DFT results

DFT-HSE06 run on sinoite (Si₂N₂O), B(Si) center finished: ε(0/+) − Ev = 0.27 eV, donor ionization energy (0/+) = 6.33 eV, acceptor ionization energy (-/0) = 1.09 eV, Ec − ε(-/0) = 5.52 eV
r²SCAN with HSE06 band edges run on Ag₂CdZn₃Ga₂S₈ [P1, no. 1], V(Ga) center, Wyckoff position 1a (0.49, 0.34, 1.0) finished: ε(2-/-) − Ev = 1.71 eV, Ec − ε(2-/-) = 0.95 eV, ε(3-/2-) − Ev = 1.94 eV, Ec − ε(3-/2-) = 0.72 eV
DFT-HSE06 run on anhydrite (CaSO₄), C(O) center, crystallographic site 8f, atomic coordinates (0, 0.2, 0.58) finished: ε(+/2+) − Ev = 1.72 eV, Ec − ε(+/2+) = 6.37 eV, ε(0/+) − Ev = 3.00 eV, donor ionization energy (0/+) = 5.09 eV, acceptor ionization energy (-/0) = 5.10 eV, Ec − ε(-/0) = 3.00 eV
r²SCAN+U run on MnFeF₅ [C2/c, no. 15], (102̄) face, F termination above MnFeF₃ finished: surface energy per unit area = 0.46 J/m^2